## Al3GaInN5 (Imm2), on the lattice of Sc3GaInN5
r2SCAN results
lowest optical phonon at the zone centre (negative if imaginary): -267.4 cm⁻¹
mean electronic relative permittivity: 7.264
long-wavelength refractive index (mean over directions): 2.695

## CdHg$_3$Zn$_4$Te$_8$ (#156)
PET-OMat-S+D3(BJ) (machine-learned potential) results
lowest optical phonon at the zone centre (negative if imaginary): 13.33 cm⁻¹

## Zr$_2$Ta$_3$Ir (#166)
MACE-MPA-0 (machine-learned potential) results
lowest optical phonon at the zone centre (negative if imaginary): 53.75 cm⁻¹

## Ca2RhCuGa (Imm2), at 0.5 GPa
HSE06 results
lowest optical phonon at the zone centre (negative if imaginary): 104.5 cm⁻¹

## NbV$_3$Ni$_8$ (#71)
r2SCAN results
lowest optical phonon at the zone centre (negative if imaginary): -67.17 cm⁻¹

## SnBrI$_3$ (#4), external pressure of 1 GPa
rVV10 results
lowest optical phonon at the zone centre (negative if imaginary): 16.64 cm⁻¹

## Sc$_3$Sb$_2$Se (#71), under uniaxial strain of -1.2% in the [100] direction
PBEsol results
lowest optical phonon at the zone centre (negative if imaginary): 58.07 cm⁻¹

## MoIrGe (#74)
PBEsol results
lowest optical phonon at the zone centre (negative if imaginary): 65.05 cm⁻¹